{"formula": "gallium(III) nitride", "sg": "P6_3mc, hexagonal", "case": "substitutional Ti on the Ga site at a pure-screw threading dislocation (b = c), Burgers vector b = [0001], ξ ∥ [0001], most stable core structure found, defect spacing of 10.4 Å along the dislocation line", "xc": "r2SCAN meta-GGA", "remark": "this method missed its lab check in Si", "defect–dislocation interaction energy, attraction counted as positive, Fermi energy 1.02 eV above the valence band edge [eV]": 0.95, "defect–dislocation interaction energy, attraction counted as positive, Fermi energy 2.25 eV above the valence band edge [eV]": 1.01}
{"formula": "neutral Sc atom interacting with a neutral Cr atom in vacuum", "case": "collision treated classically, repulsive wall only, lowest state found, as a function of relative translational energy", "xc": "scalar-relativistic ωB97M-V", "remark": "not checked against measurements", "σm at 100 eV [Å²]": 2.99, "σm at 300 eV [Å²]": 1.81, "σm at 1000 eV [Å²]": 0.974, "σm at 3000 eV [Å²]": 0.467}
{"formula": "O-site F dopant in amorphous InGaZnO (In/Ga/Zn = 3/2/1)", "case": "Fermi level at Ec, μ referenced to ½E[F2] and ½E[O2]", "xc": "DD-PBE0", "remark": "a learned potential made the glass; not checked against measurements; some of its traps are shallow in r2SCAN, and may ionise in a larger cell", "standard deviation of the defect formation energy across sites (q = -1) [eV]": 0.59}
{"formula": "a-SiO2 slab with 4.1 surface OH per nm²", "case": "reaction [C2H2O2]H* + RuO4 → [C2H2O2]ORuO2(OH)* at a full inhibitor layer of acetic acid (bound by AcOH + OH* → C2H3O2* + H2O; 3.4 per nm²), less one molecule per cell,, 1.45 nm² surface unit cell", "xc": "rev-vdW-DF2//r2SCAN+rVV10", "remark": "not checked against measurements; one patch of a glass that a learned potential made; the slab has a lower form", "apparent activation energy relative to the separated reactants [eV]": 0.87, "activation barrier relative to the adsorbed state [eV]": 1.24, "final-state energy with products adsorbed, relative to reactants at infinite separation [eV]": -0.85}
{"formula": "polar Pca2₁ phase of HfO2 with 12.5 cat.% Al and compensating vacancies on 3.12% of O sites, the Al filling adjacent cation planes perpendicular to b in turn", "case": "Hf28Al4O62 supercell, cell shape and volume relaxed to zero stress", "xc": "r2SCAN+rVV10", "remark": "not checked against measurements", "tr(ε∞)/3": 4.52}
{"formula": "native cobalt oxide, modelled as wurtzite CoO(0001) with 5.7 bridging OH/nm²", "case": "reaction O-H* + SiMe3(NMe2) → O-SiMe3* + HNMe2 (SiMe3(NMe2) = (dimethylamino)trimethylsilane), 1.40 nm² surface unit cell", "xc": "r2SCAN+rVV10", "remark": "not checked against measurements", "final-state energy with products adsorbed, relative to reactants at infinite separation [eV]": -1.32, "reaction energy to the fully separated products, referenced to the separated reactants [eV]": -0.82, "ΔE_des (gaseous product) [eV]": 0.49}
{"formula": "InAs(110) surface without adsorbates", "case": "reaction HfCl4 → HfCl3* + Cl* (dissociative adsorption), surface cell area 1.57 nm²", "xc": "HSE06-D3(BJ)//r2SCAN+rVV10", "remark": "not checked against measurements", "E_ads of the unreacted molecule (negative = bound) [eV]": -1.54, "reaction energy with the separated reactants as the zero of energy, to the product [eV]": -1.16}
{"formula": "aqueous species C3H4O4", "case": "singlet, protonated at carboxyl O ×2; ligand, in any protonation state: malonate", "xc": "B3LYP-D4/C-PCM with no outer waters", "highest harmonic frequency [1/cm]": 3690}
{"formula": "gas-phase reaction SiI3N(C(CH3)(NCH(CH3)2))(CH(CH3)2) → SiI3NHCH(CH3)2 + CH3CH(CH3)NCCH2", "xc": "PBE0-D3(BJ)", "remark": "not checked against measurements", "enthalpy of reaction at 298 K [kJ mol⁻¹]": 158.4, "entropy change of the reaction at 298 K and 1 bar [J/(mol K)]": 214}
{"formula": "gaseous GeBrI", "case": "name: bromoiodogermylene", "xc": "PBE0-D3(BJ)//ωB97X-D3(BJ)", "ionization energy without geometry relaxation [eV]": 9.25}
{"formula": "amorphous InGaZnO4 of low density (5.53 g/cm³)", "case": "Ga atom (bonded to 4 O at 1.82 to 1.88 Å), defect-free, quenched sample 6", "xc": "HSE06 on r2SCAN geometries", "remark": "such values missed their lab check; a learned potential made the glass", "gallium-71 quadrupolar coupling C_Q [MHz]": -16.0}
{"formula": "LaCl3(10-10) facet", "case": "reaction La(acac)2* + Cl* → La vacancy + LaCl(acac)2(g) at a top La atom (originally bonded to 8 Cl), surface unit cell of 1.96 nm²", "xc": "RPBE//r2SCAN+rVV10", "remark": "not checked against measurements", "desorption energy (E_des) of the etch product [eV]": 0.99}
{"formula": "hydroxylated monoclinic HfO2(-111) with terminal and bridging OH densities of 2.3 and 2.3 nm⁻² respectively", "case": "band of the O-H stretch of weakly hydrogen-bonded OH bonded to Hf (one mode per cell) at the reacting site before the step (O)2HfCl2* + H2O → (O)2HfCl(OH)* + HCl (earlier: HfCl4 binds at O-H and loses Cl as HCl, then the grafted group loses Cl as HCl to another O-H), 1.3 nm² supercell", "xc": "GGA-PBEsol", "remark": "not checked against measurements; rough, from few k-points", "IR band intensity per simulation cell (sum over both field directions parallel to the surface) [km/mol]": 310}
{"formula": "amorphous Ta2O5 with 4.7 OH per nm²", "case": "reaction O-H* + Mo(NtBu)2(NMe2)2 → O-Mo(NtBu)2(NMe2)* + HNMe2 (Mo(NtBu)2(NMe2)2 = bis(tert-butylimido)bis(dimethylamido)molybdenum), 1.27 nm² cell, gas at 10 Pa", "xc": "transition-state theory on rev-vdW-DF2//r2SCAN+rVV10", "remark": "this method missed its lab check on sticking probabilities; a lower, reacted state exists; an upper limit; no saddle was found; one patch of a glass that a learned potential made; the slab has a lower form", "log10 of the reaction probability at 250 °C": 0.0}
{"formula": "wurtzite GaN with Sc on 16.7% of the cation sites", "case": "(0001) film at -3% biaxial strain, one quasi-random Ga40Sc8N48 cell, single domain", "xc": "r2SCAN+rVV10", "remark": "not checked against measurements", "C11 [GPa]": 355, "C12 [GPa]": 173, "C13 [GPa]": 129, "C33 [GPa]": 382, "C44 [GPa]": 72}
{"formula": "the (111)[1-10] symmetric tilt grain boundary in rutile TiO2", "xc": "r2SCAN meta-GGA", "remark": "not checked against measurements", "W_sep (perfect crystal, cleaved on the boundary planes) [J/m2]": 3.43}
{"formula": "elementary step AlH2Cl* → AlHCl* + H* on the Al-terminated (110) surface of γ-TiAl", "xc": "rev-vdW-DF2", "breaking Al-H bond distance at the TS [Å]": 2.26, "magnitude of the imaginary vibrational wavenumber at the saddle point, slab kept rigid [1/cm]": 51, "net Bader charge of the adsorbate at the transition state [e]": -1.52, "zero-point energy correction to the forward activation energy [eV]": -0.05}
{"formula": "AuAl2", "sg": "Fm-3m", "case": "H trapped at a vacancy of Al", "xc": "PBEsol on rescaled r2SCAN geometries", "remark": "not checked against measurements", "log10 of the vacancy concentration per host atom required to trap 50% of the H at 100 °C": -10.6, "log10 of the vacancy concentration per host atom required to trap 50% of the H at 400 °C": -5.9, "log10 of the vacancy concentration per host atom required to trap 50% of the H at 800 °C": -3.7}
{"formula": "bare Si(100), with buckled dimers (p(2×2))", "case": "C atom (in C2H5S; bonded to 3 H and C) of reacted EtSH (split into C2H5S (on Si) and H (on Si)), coverage 0.85 per nm²", "xc": "PBEsol ΔSCF on r2SCAN+rVV10 geometries", "remark": "its lab check passed, but had no case like this; other products may be lower", "C 1s XPS peak position on a binding-energy scale zeroed at the adsorbate-free surface's vacuum level and calibrated with one measured line [eV]": 290.02}
{"formula": "4H-SiC", "sg": "P63mc", "case": "P on Si's site next to interstitial H, on the quasi-cubic site of Si, net spin 0 μB at charge +2 and 1 μB at charge +1, in a metastable form at charge +1", "xc": "r2SCAN meta-GGA", "remark": "one charge is never the lowest (negative U); it has rearranged away from the named sites; the pair isn't bound at some charges; one vibration describes it poorly; from an extrapolated curve; such values missed their lab check", "electron–phonon coupling strength (Huang–Rhys factor) in charge state +1, from the geometry of charge state +2": 16}
{"formula": "amorphous Ga-Zn oxide (Ga:Zn = 1:5)", "case": "O atom (neighbours Zn at 1.92 Å (which has 3 O), Zn at 1.93 Å (3 O), Zn at 1.93 Å (4 O), Zn at 2.28 Å (4 O); 3.29 Å from the defect) at an O vacancy (charge +1; the missing O was bonded to 4 Zn; nearest metals Zn at 1.8 Å, Zn at 2.3 Å, Zn at 2.5 Å, Zn at 2.7 Å and Zn at 3.1 Å)", "xc": "r2SCAN meta-GGA", "remark": "a learned potential made the glass; it may ionize in a larger cell; this form is never the stable one in HSE06", "s-projected atomic spin population (PAW sphere) [electrons]": 0.004, "α minus β p-electron population in the atom's PAW sphere [electrons]": 0.030}
{"formula": "germanium", "sg": "P6_3/mmc, hexagonal", "case": "1/3[-1-123](11-22) slip, glide plane in the 1.28 Å interlayer gap", "xc": "HSE06 on r2SCAN geometries", "remark": "not checked against measurements; the cell has little or no gap", "unstable stacking fault energy γ_usf with relaxation only normal to the slip plane [mJ/m²]": 2029}
{"formula": "MoF6 adsorbed on amorphous Al2O3 with 7.2 F per nm²", "case": "undissociated, 0.90 molecules/nm²", "xc": "r2SCAN+rVV10", "remark": "one small patch, and a learned potential made the glass; the surface is metastable, as it has a lower form; at best metastable, as a reacted form is lower in r2SCAN+rVV10", "shortest adsorbate–surface F–Al distance [Å]": 1.95, "largest-magnitude change in Mo-F bond length on adsorption (signed) [Å]": 0.118}
{"formula": "boron nitride", "sg": "F-43m, cubic", "case": "Cr dopant on a B site (CrB)", "xc": "DD-RSH-CAM", "remark": "this charge state isn't settled", "nearest-neighbour distance dNN of Cr (neighbour: N), charge +1 [Å]": 1.75, "magnitude of the Cr displacement from its lattice site for defect charge +1 [Å]": 0.01, "nearest-neighbour distance dNN of Cr (neighbour: N), charge 0 [Å]": 1.81, "magnitude of the Cr displacement from its lattice site for defect charge 0 [Å]": 0.09, "nearest-neighbour distance dNN of Cr (neighbour: N), charge -1 [Å]": 1.84, "magnitude of the Cr displacement from its lattice site for defect charge -1 [Å]": 0.01}
{"formula": "attack of two HF molecules in water that cleaves the Ga–O bond of Ga(OH)2(H2O)-OGa(OH)2(H2O) (a molecular model of Ga2O3)", "case": "route starting with metal binding of the new group, in 1 M pre-associated etchant with 3 extra explicit solvent waters", "xc": "LC-ωPBE-D3(BJ)/SMD//B3LYP-D4", "remark": "this method missed its lab check; the metal has fewer neighbors than in many solids, so may react far more easily than its film; the metal may hold too few waters; ωB97M-V's barriers on metals are below measured ones; forms with a further bridge, which can be much lower, were left out", "largest free energy barrier at 25 °C measured from the reactants or any preceding minimum [kJ mol⁻¹]": 47.8, "lg(k/s⁻¹) per bond from Eyring theory at 25 °C and c(preassociated etchant) = 1 mol/L": 4.4}
{"formula": "amorphous In-Zn oxide (In:Zn = 1:1)", "case": "In atom (bonded to 6 O; 2.68 Å from the defect) at interstitial H (charge +1; as a hydroxyl; nearest metals Zn at 2.2 Å, Zn at 2.4 Å, Zn at 2.5 Å, In at 2.6 Å and In at 2.7 Å)", "xc": "r2SCAN meta-GGA", "remark": "not checked against measurements; a learned potential made the glass; includes a lasting rearrangement of the glass; without the cell's charged background, about 0.2 eV higher per unit of positive charge; with the core hole its sign may differ", "In 1s binding energy shift in the initial-state approximation, relative to the In mean in the pristine film [eV]": -0.16, "defect-induced initial-state shift in the In 1s binding energy of the same atom [eV]": -0.08}
{"formula": "cubic SrTiO3", "sg": "Pm-3m", "case": "N on O's site", "xc": "r2SCAN meta-GGA", "nearest-neighbour distance dNN of N (neighbour: O), charge +3 [Å]": 1.28, "magnitude of the N displacement from its lattice site for defect charge +3 [Å]": 0.34, "nearest-neighbour distance dNN of N (neighbour: O), charge +2 [Å]": 1.36, "magnitude of the N displacement from its lattice site for defect charge +2 [Å]": 0.11}
{"formula": "gas-phase ion-pair formation e⁻ + HfCp2H2 → HfCpH2⁺ + Cp⁻ + e⁻", "xc": "PBE0-D3(BJ)//ωB97X-D3(BJ)", "remark": "not checked against measurements", "minimum energy thermochemically required for the reaction at 0 K [eV]": 9.37}
{"formula": "hexagonal La2O3", "sg": "P-3m1", "case": "Mn on La's site, net spin 2 μB at charge +4 and 1 μB at charge +3", "xc": "HISS", "remark": "the spin is unsure; may be a broken-symmetry spin state", "ΔQ (+4/+3) [amu^½ Å]": 3.98, "maximum atomic displacement between charge states +4 and +3 [Å]": 0.23}
{"formula": "the reaction IrCl(CO)3* + Zn* → Ir(CO)3* + ZnCl* on Ir(111)", "xc": "r2SCAN+rVV10//rev-vdW-DF2", "remark": "this method puts whole depositions too far uphill", "reaction energy at infinite separation of the adsorbed species [eV]": -0.34}
{"formula": "the gas-phase reaction HfCpCl3 → HfCpCl2 + Cl", "xc": "a collision-limit estimate on CCSD(T)//PBE0-D3(BJ)", "remark": "not checked against measurements", "upper limit of log10 k∞ (k∞ in s⁻¹) at 200 °C": -35.6, "upper limit of log10 k∞ (k∞ in s⁻¹) at 300 °C": -26.3, "upper limit of log10 k∞ (k∞ in s⁻¹) at 400 °C": -19.8}
{"formula": "a 3-atom Sb cluster on Ru(0001)", "case": "lowest form found, unreacted with the surface", "xc": "GGA-PBEsol", "remark": "the same calculation in r2SCAN+rVV10 missed its lab check", "binding energy per atom relative to isolated adatoms (positive = bound) [eV]": 0.07, "adatom detachment energy (one atom, final state an isolated adatom) [eV]": 0.12, "average energy per atom needed to remove all atoms of the cluster from the surface to vacuum as free atoms [eV]": 4.98}